Crystal; Case; Theory; Remark; Result
amorphous SnO2; reaction Sn-O + HBr → Sn-Br + H-O of one molecule with one Sn-O bond, at one 2.05 Å bond picked as typical, with the attacked Sn bonded to 6 O, and the leaving O to 3 Sn at angles of 102° and 130° to the bond, at the transition state; r2SCAN+rVV10; "a learned potential made the glass; other bonds change too"; "Bader charge on the attacked Sn atom 2.51 e; Bader charge of the leaving oxygen -1.28 e; Bader charge on the Br atom of the molecule -0.14 e; Bader charge q(H) of the transferred atom 0.24 e"
vitreous ZnSnO₃; reaction Sn-O + H2O → Sn-OH + H-O of one molecule with one Sn-O bond, at one 2.02 Å bond picked for a low transition state, with the attacked Sn bonded to 5 O, and the leaving O to 1 Zn and 2 Sn at angles of 117° and 141° to the bond, at the transition state; r2SCAN+rVV10; "a learned potential made the glass; other bonds change too"; "Bader charge on the attacked Sn atom 2.52 e; Bader charge of the leaving oxygen -1.30 e; Bader charge on the O atom of the molecule -1.30 e; Bader charge q(H) of the transferred atom 0.64 e"